DFT results

amorphous HfO2 covered by crystalline Ir3Ni, interfacial oxygen 2 nm⁻² was studied in r²SCAN (remark: a learned potential made the glass; this method failed its lab check), where its gate electrode EWF equals 5.142 eV.
Within r²SCAN+rVV10 with HSE06 band edges, the hexagonal MoSe2(0001)/orthorhombic BiNbO4(010) heterojunction is found to have a band offset VBM(MoSe2) − VBM(BiNbO4) of 0.62 eV and a band offset CBM(MoSe2) − CBM(BiNbO4) of -2.12 eV.
a Cu/GaP(001) stack was studied in r²SCAN, where its interfacial energy equals 1.20 J m⁻².
Within r²SCAN with HSE06 band edges, a HfSi2/CdZnTe2(001) stack (remark: this method failed a lab check: a barrier's change between two contacts on one III–V crystal; this method failed a lab check: a barrier's change between two nitrides or other such compounds on Si or Ge) is found to have an n-type Schottky barrier height of 0.69 eV and a p-type Schottky barrier height of 0.79 eV.
a hexagonal WN(10-12)/t-ZrO2(001) Schottky contact was studied in r²SCAN+rVV10 with HSE06 band edges (remark: this method failed a lab check: a barrier's change between two metals on one substrate), where its n-type Schottky barrier height equals 0.94 eV and its p-type Schottky barrier height equals 4.75 eV.
AuZn on Ge(001) was studied in r²SCAN with HSE06 band edges (remark: this method failed its lab check), where its n-type Schottky barrier height equals 0.68 eV and its p-type Schottky barrier height equals -0.03 eV.
Within r²SCAN, the amorphous B0.7Si0.3O1.65/GaN heterojunction (remark: a learned potential made the glass) is found to have an insulator density of 1.842 g/cm³ and an optical permittivity of the dielectric of 2.038.
P6/mmm ThNi2(10-10) on P42/mnm SnO2(100) was studied in r²SCAN+rVV10 (remark: this method failed a lab check: work of separation), where its W_sep equals 3.97 J m⁻².
Within r²SCAN+rVV10, cubic CoSi2(110) on orthorhombic GeSe(001) (remark: this method failed a lab check: work of separation) is found to have a W_sep of 0.97 J m⁻².
P63/mmc NbSe2(0001) on P63/mmc Ti3Al(0001) was studied in r²SCAN+rVV10, where its W_sep equals 2.85 J m⁻², its shortest film–substrate distance equals 2.47 angstrom and its contact potential difference Φ(NbSe2) − Φ(Ti3Al) equals 1.31 eV.
Within r²SCAN+rVV10 with HSE06 band edges, the tetragonal InGaP2(112) [zincblende (110)]/tetragonal AlInP2(100) [zincblende (110)] heterojunction, lattice match 3 (remark: not checked against measurements) is found to have a band offset VBM(InGaP2) − VBM(AlInP2) of 0.28 eV and a band offset CBM(InGaP2) − CBM(AlInP2) of -0.12 eV.
Within r²SCAN, a Gd3Si5/Si(001) stack, with Sc segregation is found to have an interfacial energy of 0.65 J m⁻².
Within r²SCAN+rVV10, tetragonal CdZnTe2(100) [zincblende (110)] on cubic Si(110) is found to have a W_sep of 1.32 J m⁻², a shortest film–substrate distance of 2.32 angstrom and an interface dipole potential step ΔV of -0.63 eV.
orthorhombic AlGaN2(010) [wurtzite (10-10)] on tetragonal BaS3(001) was studied in r²SCAN+rVV10, where its W_sep equals 0.79 J m⁻², its shortest film–substrate distance equals 1.81 angstrom and its interface dipole potential step ΔV equals -0.36 eV.
amorphous ZrO2 covered by crystalline Ru3Cr, interfacial oxygen 4.5 nm⁻² was studied in r²SCAN (remark: a learned potential made the glass), where its vacuum work function of the separated metal slab equals 5.567 eV and its unrelaxed interfacial separation energy per unit area equals 2.067 J m⁻².
Within r²SCAN with HSE06 band edges, a Ni3Sn4/AlN(10-10) stack (remark: this method failed its lab check) is found to have an n-type Schottky barrier height of 2.77 eV and a p-type Schottky barrier height of 2.84 eV.
the amorphous Y0.8Si0.2O1.6/InGaSb2 heterojunction was studied in r²SCAN with hybrid band edges (remark: a learned potential made the glass; this method failed its lab check), where its conduction band offset (Y0.8Si0.2O1.6 relative to InGaSb2) equals 3.152 eV and its valence band offset (barrier for holes) equals 2.999 eV.
amorphous Mg2Sc2O5 on 4H-SiC was studied in r²SCAN (remark: a learned potential made the glass), where its insulator density equals 3.302 g/cm³ and its optical permittivity of the dielectric equals 3.541.
cubic LaH2(111) on hexagonal Zr3Al3C5(0001) was studied in r²SCAN+rVV10, where its W_sep equals 1.87 J m⁻², its shortest film–substrate distance equals 1.86 angstrom and its contact potential difference Φ(LaH2) − Φ(Zr3Al3C5) equals -1.90 eV.
Within r²SCAN+rVV10, monoclinic BiO2(100) on orthorhombic Rb2S3(010) is found to have a W_sep of 0.84 J m⁻², a shortest film–substrate distance of 2.65 angstrom and an interface dipole potential step ΔV of 1.26 eV.
Within r²SCAN+rVV10, Fm-3m PtSn2(110) on Pnma Na2S5(110) (remark: this method failed a lab check: work of separation) is found to have a W_sep of 0.57 J m⁻².
amorphous HfO2 covered by Ba3Al was studied in r²SCAN with HSE06 band edges (remark: a learned potential made the glass; doubtful), where its p-type Schottky barrier height equals 4.67 eV.
a tetragonal Nb3B2(100)/monoclinic La2SiO5(010) Schottky contact was studied in r²SCAN+rVV10 with HSE06 band edges (remark: this method failed a lab check: a barrier's change between two metals on one substrate), where its n-type Schottky barrier height equals 1.73 eV and its p-type Schottky barrier height equals 4.51 eV.
Within r²SCAN+rVV10, cubic SrHg(100) on hexagonal Zr5Al3C(10-10) is found to have a W_sep of 2.23 J m⁻², a shortest film–substrate distance of 2.67 angstrom and a contact potential difference Φ(SrHg) − Φ(Zr5Al3C) of -0.80 eV.